{"formula": "face-centered cubic Ag", "case": "Au_Ag, substituted fraction x = 1/27", "xc": "SevenNet-l3i5 (machine-learned potential)", "substitution energy E_sub [eV]": -0.16}
{"formula": "Sn2Ge3Si3", "sg": "Cm", "xc": "PBEsol", "K0 [GPa]": 67}
{"formula": "Pb3S2Se", "sg": "P-3m1", "xc": "RPBE", "remark": "doubtful", "electron band mass [m0]": 0.13}
{"formula": "WSSe", "case": "N_S in a sheet, substituted fraction x = 1/12", "xc": "HSE06", "VBM depth below vacuum [eV]": 5.73}
{"formula": "In4GaP2As3", "sg": "R3m", "xc": "PET-OMat-S (machine-learned potential)", "volume per atom [Å³/atom]": 27.2}
{"formula": "Ga5P3As2", "sg": "I-4m2", "case": "(100) face, film thickness 4.0 Å", "xc": "PBE", "VBM depth below vacuum [eV]": 5.28}
{"formula": "Li2AuSn", "sg": "F-43m", "case": "(110) face, film thickness 9.1 Å", "xc": "PBE+D3", "density of states within about 0.2 eV of the Fermi energy [states/eV per atom]": 0.338}
{"formula": "In4AlAs2Sb3", "sg": "Cm", "case": "(010) face, film thickness 6.7 Å", "xc": "PBE+D3(BJ)", "calculated VBM–CBM gap [eV]": 0.26}